According to r2SCAN ΔSCF on r2SCAN+rVV10 geometries, a surface Ru atom (bonded to H and 9 Ru; 1.2 Å below the adsorbate-free surface's top heavy atom) beside intact adsorbed GaMe3 on (2×2)-O_hcp/Ru(0001) at θ_O = 0.25 (0.99 nm⁻² coverage) (remark: its lab check passed, but had no case like this; at best metastable, as a reacted form is lower) has an EB(Ru 3d5/2) (EF = 0, calibrated to one experimental line) of 279.58 eV, a Ru 3d5/2 binding energy shift relative to the substrate peak of -0.41 eV, an initial-state contribution to the Ru 3d5/2 core-level shift relative to the substrate peak of -0.38 eV and a final-state contribution to the Ru 3d5/2 core-level shift relative to the substrate peak of -0.03 eV.